DFT results

Q: What does r²SCAN+rVV10 give for C24H26N4 in P-1?
A: The volume per atom is 9.0 Å^3/atom.